DFT results

PW91 run on TaNbC2 (R-3m, #166) finished: cell volume per atom = 11.4 Å3/atom